[HSE06 on r2SCAN+rVV10 geometries] polar orthorhombic (Pca21) ZrO2 with Ba on 3.12% of the cation sites and Nb on 6.25% of the cation sites, stress-free, one quasi-random Zr29Nb2BaO64 cell, uniform polarization reversal with the polar and spacer layers swapping roles (remark: not checked against measurements): switching barrier Eb = 30.5 meV per formula unit
[LDA] Sn-doped polar orthorhombic Hf0.5Zr0.5O2 (Pca2₁) with Sn on 6.25% of cation sites, film orientation (111), biaxial strain -2%, one Hf15Zr15Sn2O64 SQS, switching path: uniform, polar ↔ spacer layer swap (remark: not checked against measurements): switching barrier Eb = 45.2 meV per formula unit, end-point energy difference of the switching path (final minus initial) at fixed dopant arrangement = -0.3 meV per formula unit, Ps along c (ΔP/2) = 59.5 μC/cm2
[LDA] wurtzite AlN alloyed with Zn and Ti at 8.33% and 8.33% of the cation sites, respectively, (0001) thin film, in-plane biaxial strain +2%, one Al40Zn4Ti4N48 quasirandom supercell, homogeneous ferroelectric switching along the path through the planar h-BN-like configuration (remark: not checked against measurements): switching barrier Eb = 189.0 meV per formula unit, end-point energy difference of the switching path (final minus initial) at fixed dopant arrangement = 2.1 meV per formula unit, Ps along c (ΔP/2) = 120.3 μC/cm2
[PBEsol] Pca2₁ HfO2 with 6.25% Al on cation sites and 3.12% H on anion sites, stress-free, single Hf30Al2O62H2 special quasirandom structure, collective polarization reversal through the Pbcm intermediate with oxygen crossing the cation planes (remark: not checked against measurements): switching barrier Eb = 165.7 meV per formula unit, end-point energy difference of the switching path (final minus initial) at fixed dopant arrangement = 35.5 meV per formula unit, Ps along c (ΔP/2) = 73.3 μC/cm2